Computed values

DFT-PBEsol gives ordered In0.5Ga0.5N (space group Pmc21, no. 26) (+1.5% uniaxial strain along [010], other dimensions held) an energy relative to the unstrained cell of 2.365 meV/atom and a uniaxial stress, positive in tension of 3.988 GPa.
DFT-PBE predicts that Y5Co15C4 (space group P4/mmm, no. 123) has a net magnetic moment of 0.15 μB/atom.